DFT results

Crystal, Symmetry, Case, Theory, Remark, "Distance from the Al atom to its nearest neighbour, O (charge +2) [Å]", Displacement of the Al atom from the lattice site (charge +2) [Å], "Distance from the Al atom to its nearest neighbour, O (charge 0) [Å]", Displacement of the Al atom from the lattice site (charge 0) [Å]
ZnInGaO4, R3m, Al at the In position (Al_In), HSE06 hybrid DFT, this charge state isn't settled, 1.83, 0.29, 1.99, 0.01